Calculated properties

Within r2SCAN, NaO3Pa (No. 161) is found to have a net spin moment of 0.0 Bohr magnetons per atom.